Computed values

- near-interface C dangling bond (top-layer C_Si, three C–C back bonds) in model 4 of polar-face 4H-SiC/SiO₂, 0.9 Å into the 4H-SiC from interface 1, the Si face, (0001), of 4H-SiC against SiO2, total charge +1, reaction: C-H + H in a bond of the channel → bare C + H2: DFT-r2SCAN (remark: one path at one site in one model; the bonds that change differ from those named; the same calculation in HSE06 missed its lab check) reverse barrier 1.00 eV